## C15 ZrV2 (Fd-3m), neutral V vacancy, 24-atom cell, Zr-rich
PBE results
remark: doubtful: it includes the strain energy of another functional's geometry
formation energy: 1.97 eV